{"formula": "PtSrGe3(100) surface", "sg": "I4mm, No. 107", "case": "thickness t = 9.0 Å", "xc": "LDA", "work function [eV]": 4.25}
{"formula": "K2PdAs2", "sg": "Cmcm", "case": "(100) surface, 9.9 Å film", "xc": "HSE06", "remark": "doubtful: the run may have ended in a false, metastable or unconverged electronic or spin state", "work function [eV]": 3.01}